[optB88-vdW//rev-vdW-DF2] reaction Ru(cymene)(chd)* → Ru(cymene)* + chd* on Ru(10-15) precovered with 11.8 H per nm², 1.69 nm² cell, chd: 1,3-cyclohexadiene, cymene: p-cymene (remark: the same calculation in rev-vdW-DF2 missed its lab check on clean surfaces' barriers; an adsorbate's ring lies on the surface, and has nearly left its metal; an adsorbed state may be short-lived; it may split as it lands; the barrier may be far too high, as the path may not begin at the reactant's lowest pose): reaction barrier measured from the adsorbed reactant = 0.28 eV